Calculated properties

O/Hf(0001) at +2% strain | BEEF-vdW (Quantum ESPRESSO) | E<sub>ads</sub>(O) at 1/4 ML: -6.05 eV | ΔWF at 1/4 ML coverage: -0.13 eV
O<sub>2</sub> on Tc(0001) precovered with 1/2 ML O under -4.9% strain | PET-MAD (a learned potential) | O<sub>2</sub> dissociation energy barrier ΔE‡: 0.00 eV | energy of dissociative adsorption of O<sub>2</sub>: -7.86 eV
(10-12) grain boundary in ruthenium with chlorine replacing the host atom at the compressed site | PET-MAD (a learned potential) | segregation energy normalised per defect: -1.04 eV | excess free volume: 0.806 Å
As-for-Si substitution in layer 4 of a-Ti<sub>0.50</sub>(Si,Ge)0.50/Si<sub>0.5</sub>Ge<sub>0.5</sub> interface sample 9 (site 2, NN: 1 Ge + 3 Si) | a tunnelling model on r2SCAN (VASP, relaxed, k points: 4) | log₁₀[ρ<sub>c</sub>/(Ω cm²)]: -9.48
S migration in the +1 charge state along the Si⁰-Si²⁺-O path at the Si(001)/SiO<sub>2</sub> interface under -1.5% strain (model B, entry 55, Si-Si bond length 2.36 Å, Si-O-Si bond angle 153°) | PET-MAD (a learned potential) | energy difference for the hop (final minus initial): 2.24 eV | migration energy: 3.21 eV
the insertion of Al(NH2) into H3Si-SiH3 | OrbMol (a learned potential, on PBE0 structures) | activation barrier for insertion: 129.06 kJ/mol | energy of reaction: -84.72 kJ/mol | singlet-triplet energy difference of the attacking reactant: 130.87 kJ/mol
B for Ge in plane 4 (site 6, with 2 Ge and 2 Si as neighbours) at a contact of amorphous Ti0.50(Si,Ge)0.50 on Si0.5Ge0.5, wide sample 6 | r2SCAN (VASP, relaxed) | segregation energy ΔE<sub>seg</sub> vs. bulk: -0.0861 eV | change in electron Schottky barrier height: 0.377 eV | V<sub>doped</sub> − V<sub>undoped</sub>: -16.8 Å³
P migration along the Si⁰–Si³⁺–S path (S substituting for O) at the Si(110)/SiO<sub>2</sub> interface (model A, entry 43, Si–Si bond length 2.37 Å, Si–O–Si bond angle 145°) under +5.0% strain | HSE06 (CP2K, on a learned potential's structure) | energy difference for the hop (final minus initial): 1.12 eV | migration energy: 1.12 eV
oxygen on a monolayer of Co on Ir(111) at -4% strain | BEEF-vdW (Quantum ESPRESSO) | E<sub>ads</sub>(O) at 1/4 ML: -2.70 eV | ΔE<sub>ads</sub>(O, 1/4 → 1/2 ML): -2.04 eV | differential O adsorption energy from 1/2 to 1 ML: -1.50 eV | ΔWF at 1/4 ML coverage: 0.67 eV
O<sub>2</sub> on 1 ML Cu/Ir(111) (clean surface) | PET-MAD (a learned potential) | O<sub>2</sub> dissociation energy barrier ΔE‡: 0.00 eV | energy of dissociative adsorption of O<sub>2</sub>: -5.60 eV
a (31-40) grain boundary in Ru, second form, with its tight atom taken out | PET-MAD (a learned potential) | segregation energy normalised per defect: -0.385 eV | GB energy: 2.44 J m-2 | excess free volume: 0.426 Å
Si hopping along O-Sn(for Si⁴⁺)-O at a rough Si(001)/SiO2 interface (around 13: Si-O-Si 132° and 121°) | PET-MAD (a learned potential) | defect formation energy E<sub>form</sub>, taking the atom in crystalline silicon as the reference: 0.864 eV | energy difference for the hop (final minus initial): 0.696 eV
oxygen adlayer formed by exposing W(110) to 1000 langmuirs of O<sub>2</sub> at 350 K | kinetic Monte Carlo on the mean of r2SCAN and BEEF-vdW | oxygen coverage: 1 ML
Ga dopant occupying Si site 11 in the film of an a-Ti<sub>0.50</sub>(Si,Ge)0.50-on-Si<sub>0.5</sub>Ge<sub>0.5</sub> contact (coordination 6 Ti + 1 Ge + 2 Si, sample 4) | r2SCAN (VASP, relaxed) | segregation energy ΔE<sub>seg</sub> vs. bulk: -0.0698 eV | change in electron Schottky barrier height: 0.0249 eV | V<sub>doped</sub> − V<sub>undoped</sub>: 4.35 Å³
In substituting for Si in plane 1 (site 1, 4 Si neighbors) at the a-Ti<sub>0.50</sub>Si<sub>0.50</sub>/Si interface, sample 8 | PET-MAD (a learned potential, unrelaxed) | segregation energy ΔE<sub>seg</sub> vs. bulk: -0.124 eV
S atom migrating along the Si⁰–Si³⁺–CH<sub>2</sub> linkage (CH<sub>2</sub>-for-O substitution) at the interface between (001)-oriented silicon and SiO<sub>2</sub> (entry 2 of model A, Si–Si distance 2.33 Å, Si–O–Si angle 124°) | PET-MAD (a learned potential) | energy difference for the hop (final minus initial): 0.854 eV | migration energy: 2.63 eV